Simulation summary

crystal & symmetry & theory & permittivity at 633 nm (ε1) & permittivity at 633 nm (ε2) \\
\hline
Al₂Fe₃W & No. 123 & r2SCAN & 0.97 & 20 \\
CrMo₄V & No. 123 & r2SCAN & 0.50 & 34 \\
Au₂NiLa₅ & No. 55 & r2SCAN & -10 & 19 \\
Ru₃Ta₅ & No. 65 & r2SCAN & 3.7 & 40 \\
dicesium chromium tetrachloride & No. 139 & r²SCAN+U+rVV10 & 2.2 & 0.07 \\
Sn₆AuSr₂ & No. 38 & r2SCAN & -3.9 & 19 \\
AuCa₃Sr & No. 11 & r2SCAN & -8.3 & 5.9 \\
Ru₅Hf₂MgB₂ & No. 127 & r2SCAN & 4.5 & 15 \\
Zr6PtAs2 & P-62m & r2SCAN & -1.5 & 22 \\
ZrHf₃BN₃ & No. 221 & r2SCAN & -4.4 & 12 \\
ZnCuPtTa & No. 216 & r2SCAN & 10 & 25 \\
MoW₂Ta & No. 71 & r2SCAN & -1.2 & 24 \\
CaPd2Si2 & I4/mmm & r2SCAN & -10 & 11 \\
Pt₉Nb₂Sc & No. 123 & r2SCAN & 21 & 35 \\
Ga₂Cu₃Pt₄ & No. 12 & r2SCAN & -10 & 19 \\
CuRhTi₂ & No. 123 & r2SCAN & -2.6 & 15 \\